Simulation summary

Pd2Al3 (P-3m1), randomly placed Al vacancies, 6.0 per 100 lattice sites, or 10% of the Al sites by DFT-PBEsol → closest Pd···Pd contact 2.78 Å, shortest Pd–Al distance 2.45 Å, closest Al···Al contact 2.79 Å